Calculated properties

Compound, Case, Functional, Remark, Result
non-crystalline In–Ga–Zn oxide with [In]:[Ga]:[Zn] = 4:2:3, "O atom (of a hydroxyl; neighbours Ga at 1.96 Å (which has 3 O), Zn at 1.99 Å (4 O), In at 2.30 Å (5 O); H at 1.035 Å; 1.04 Å from the defect) at an O vacancy holding two H (charge +2; as one H on metal and a hydroxyl; the missing O was bonded to 2 In and 2 Ga; nearest metals Ga at 1.8 Å, Ga at 2.2 Å, In at 2.4 Å, In at 2.5 Å and Zn at 3.5 Å)", LAK ΔSCF on r2SCAN geometries, "a learned potential made the glass; without the cell's charged background, about 0.2 eV higher per unit of positive charge", O 1s XPS binding energy shift vs. the mean over O atoms in the defect-free film 2.01 eV
otherwise H-covered 4H-SiC(000-1) with bilayer steps, "reaction SiH2(g) → SiH2* (addition to dangling bonds; the Si atom bridges the two sites) at two neighbouring atoms of a step's edge (bare Si and bare Si), 2.62 nm² cell", r2SCAN+rVV10, the saddle may be that of another motion, "ZPE correction to the activation barrier, relative to the adsorbed state -0.01 eV"
Ti(C2H4)CpCl2 adsorbed on Al-terminated γ-TiAl(110), -, r2SCAN+rVV10//rev-vdW-DF2, the same calculation in rev-vdW-DF2 missed its lab check; the slab's lower magnetic state isn't used, "energy of formation from Ti(s), CH4(g), HCl(g) and H2(g) 3.88 eV"
baddeleyite-type HfO2, "S on the O site, at the 4e position, surrounded by 3 hafnium and 1 oxygen atoms averaging 2.19 Å away", r2SCAN with HSE06 band edges, such peaks were too low in GaN, "Eem (radiative e⁻ capture, initial charge +2) 1.21 eV"
reaction Ru(CH2CHCHCH2)(PhEt)* → Ru(CH2CHCHCH2)* + PhEt* on Ru(0001) precovered with 10.1 H per nm², "1.59 nm² cell, PhEt: ethylbenzene", optB88-vdW//rev-vdW-DF2, "the same calculation in rev-vdW-DF2 missed its lab check on clean surfaces' barriers; the barrier may be far too high, as the path may not begin at the reactant's lowest pose; the search may have missed a lower arrangement of the layer; the clean surface was searched harder than the layer", "coverage-induced shift of the transition-state energy from its clean-surface value, both relative to the gas phase 0.81 eV"
amorphous InZnO_x (In/Zn = 5/1), "O atom (bonded to 2 In and 1 Zn; to 3 In and 1 Zn without the defect; 3.63 Å from the defect) at an O vacancy (charge +2; the missing O was bonded to 1 In and 2 Zn; nearest metals In at 2.4 Å, Zn at 2.4 Å, Zn at 2.7 Å, In at 3.6 Å and In at 3.7 Å)", LAK on r2SCAN geometries, such values missed their lab check; a learned potential made the glass, ¹⁷O quadrupolar coupling constant C_Q 4.17 MHz
clean InP(110) surface, "surface P atom (bonded to In, and to 3 O of the adsorbate; 1.9 Å below the adsorbate-free surface's top heavy atom) beside reacted O3 (split into 3 × O (on In and P)), 0.68 nm⁻² coverage", HSE06 ΔSCF on r2SCAN+rVV10 geometries, "its lab check passed, but had no case like this; other products may be lower", phosphorus 2p3/2 ionisation energy referred to the adsorbate-free surface's vacuum level after calibration against a single measured line 136.82 eV; ΔBE(P 2p3/2) vs. the substrate peak 3.48 eV
amorphous In-Ga-Zn oxide (In:Ga:Zn = 1:3:6), "O atom (bonded to 1 In, 1 Ga and 1 Zn; 3.63 Å from the defect) at an O vacancy (charge +2; the missing O was bonded to 1 In, 1 Ga and 1 Zn; nearest metals Ga at 2.3 Å, Zn at 2.4 Å, In at 2.5 Å, Ga at 2.7 Å and Zn at 3.2 Å)", HSE06 on r2SCAN geometries, such values missed their lab check; a learned potential made the glass, ¹⁷O quadrupolar coupling constant C_Q 5.95 MHz